Within r2SCAN meta-GGA, Ag2ZnGeTe4 [I-42m, No. 121] (remark: without LO-TO splitting) is found to have a highest phonon wavenumber at q = 0 (without LO–TO splitting) of 221 cm⁻¹.